DFT-r2SCAN predicts that TiVMoGa (F-43m) has a bare Drude plasma energy of 2.79 eV, a lowest bulk plasmon energy of 19.67 eV, a solar-weighted absorptance of an optically thick sample of 42 %, a T_vis of a 10 nm film of 17 % and an average interband dielectric loss factor ε″ over the 800–2500 nm band of 41.